First-principles data

NaLaSe2 in R-3m, neutral La vacancy, 52-atom cell
functional: r²SCAN
average outward breathing displacement of the defect's nearest neighbours: 0.019 Å
displacement d<sub>max</sub> of the most displaced host atom: 0.085 Å

rhombohedral Pb<sub>3</sub>Se<sub>2</sub>SnTe<sub>2</sub> in R3m, neutral antisite tellurium on the selenium sublattice (next to 6 Pb), 32-atom host supercell
functional: r²SCAN
average outward breathing displacement of the defect's nearest neighbours: 0.092 Å
displacement d<sub>max</sub> of the most displaced host atom: 0.116 Å

orthorhombic HN<sub>2</sub>P in P2<sub>1</sub>2<sub>1</sub>2<sub>1</sub>, neutral nitrogen vacancy (3-fold site), 32-atom host supercell
functional: HSE06
average outward breathing displacement of the defect's nearest neighbours: -1.100 Å
displacement d<sub>max</sub> of the most displaced host atom: 1.157 Å

ZrNbSb in Pnma, neutral Zr vacancy, 24-atom cell
functional: r²SCAN
average outward breathing displacement of the defect's nearest neighbours: -0.051 Å
displacement d<sub>max</sub> of the most displaced host atom: 0.156 Å

monoclinic Ga<sub>2</sub>Mn<sub>3</sub>Zn<sub>2</sub> in C2/m, neutral gallium vacancy, 28-atom host supercell
functional: PBEsol
average outward breathing displacement of the defect's nearest neighbours: -0.027 Å
displacement d<sub>max</sub> of the most displaced host atom: 0.290 Å

Cd2SnSiO6 in R3, neutral Cd-on-Sn antisite, 40-atom cell
functional: HSE06
average outward breathing displacement of the defect's nearest neighbours: 0.095 Å
displacement d<sub>max</sub> of the most displaced host atom: 0.130 Å

orthorhombic Cu<sub>2</sub>Se<sub>4</sub>SnTl<sub>2</sub> in Fmm2, neutral antisite tin on the selenium sublattice (site 1 of 2), 36-atom host supercell
functional: r²SCAN
average outward breathing displacement of the defect's nearest neighbours: 0.068 Å
displacement d<sub>max</sub> of the most displaced host atom: 0.551 Å

trigonal Ga<sub>3</sub>InSe<sub>2</sub>Te<sub>2</sub> in P3m1, neutral antisite gallium on the tellurium sublattice (site 1 of 4), 48-atom host supercell
functional: r²SCAN+D3(BJ)
average outward breathing displacement of the defect's nearest neighbours: -0.018 Å
displacement d<sub>max</sub> of the most displaced host atom: 0.110 Å

tetragonal CdMgS<sub>8</sub>Zn<sub>6</sub> in P-42m, neutral zinc vacancy (site 1 of 3), 32-atom host supercell
functional: r²SCAN
average outward breathing displacement of the defect's nearest neighbours: 0.215 Å
displacement d<sub>max</sub> of the most displaced host atom: 0.217 Å

monoclinic Si<sub>13</sub>Sn<sub>3</sub> in Cm, neutral silicon vacancy (site 5 of 13), 32-atom host supercell
functional: r²SCAN
average outward breathing displacement of the defect's nearest neighbours: -0.617 Å
displacement d<sub>max</sub> of the most displaced host atom: 2.476 Å

Pd3Ag2S in P4132, neutral S-on-Pd antisite, 24-atom cell
functional: r²SCAN
average outward breathing displacement of the defect's nearest neighbours: 0.045 Å
displacement d<sub>max</sub> of the most displaced host atom: 0.312 Å

TiCo6Al5 in Cmmm, neutral Co-on-Al antisite (site 1 of 3), 36-atom cell
functional: r²SCAN
average outward breathing displacement of the defect's nearest neighbours: -0.032 Å
displacement d<sub>max</sub> of the most displaced host atom: 0.038 Å

monoclinic AlRbS<sub>2</sub> in C2, neutral rubidium vacancy, 32-atom host supercell
functional: PBEsol
average outward breathing displacement of the defect's nearest neighbours: 0.025 Å
displacement d<sub>max</sub> of the most displaced host atom: 0.434 Å

monoclinic AlAs<sub>3</sub>In<sub>5</sub>Sb<sub>3</sub> in Pm, neutral antisite indium on the arsenic sublattice (site 1 of 3), 24-atom host supercell
functional: r²SCAN
average outward breathing displacement of the defect's nearest neighbours: 0.107 Å
displacement d<sub>max</sub> of the most displaced host atom: 0.193 Å

cubic Cu<sub>4</sub>NbPd in F-43m, neutral niobium vacancy, 24-atom host supercell
functional: r²SCAN
average outward breathing displacement of the defect's nearest neighbours: 0.018 Å
displacement d<sub>max</sub> of the most displaced host atom: 0.118 Å

tetragonal MoSn<sub>2</sub> in I4/mcm, neutral antisite molybdenum on the tin sublattice, 24-atom host supercell
functional: r²SCAN
average outward breathing displacement of the defect's nearest neighbours: -0.048 Å
displacement d<sub>max</sub> of the most displaced host atom: 0.124 Å

rhombohedral GeSi in R3m, neutral silicon vacancy (site 8 of 8), 48-atom host supercell
functional: r²SCAN
average outward breathing displacement of the defect's nearest neighbours: -0.260 Å
displacement d<sub>max</sub> of the most displaced host atom: 0.459 Å

tetragonal AuIn<sub>4</sub>Pd<sub>15</sub> in P4/mmm, neutral antisite gold on the indium sublattice (site 2 of 2), 40-atom host supercell
functional: r²SCAN
average outward breathing displacement of the defect's nearest neighbours: -0.002 Å
displacement d<sub>max</sub> of the most displaced host atom: 0.017 Å

rhombohedral C<sub>3</sub>Nb<sub>2</sub>TaW in R3m, neutral antisite tungsten on the tantalum sublattice, 28-atom host supercell
functional: r²SCAN
average outward breathing displacement of the defect's nearest neighbours: -0.015 Å
displacement d<sub>max</sub> of the most displaced host atom: 0.028 Å

trigonal AlHfNiPd in P-3m1, neutral antisite palladium on the hafnium sublattice, 32-atom host supercell
functional: r²SCAN
average outward breathing displacement of the defect's nearest neighbours: -0.025 Å
displacement d<sub>max</sub> of the most displaced host atom: 0.105 Å

tetragonal FeGa<sub>2</sub>Pt<sub>9</sub> in P4/mmm, neutral antisite gallium on the platinum sublattice (site 3 of 4), 48-atom host supercell
functional: r²SCAN
remark: not the ground state
average outward breathing displacement of the defect's nearest neighbours: -0.013 Å
displacement d<sub>max</sub> of the most displaced host atom: 0.122 Å

TiAgAl2 in I-4m2, neutral Ag-on-Al antisite (site 1 of 2), 36-atom cell
functional: r²SCAN
average outward breathing displacement of the defect's nearest neighbours: 0.026 Å
displacement d<sub>max</sub> of the most displaced host atom: 0.118 Å

tetragonal CCuNiY<sub>2</sub> in P4/mmm, neutral copper vacancy, 30-atom host supercell
functional: r²SCAN
average outward breathing displacement of the defect's nearest neighbours: 0.021 Å
displacement d<sub>max</sub> of the most displaced host atom: 0.023 Å

tetragonal AgMnPt<sub>2</sub> in P4/mmm, neutral antisite silver on the manganese sublattice, 32-atom host supercell
functional: r²SCAN
average outward breathing displacement of the defect's nearest neighbours: 0.033 Å
displacement d<sub>max</sub> of the most displaced host atom: 0.059 Å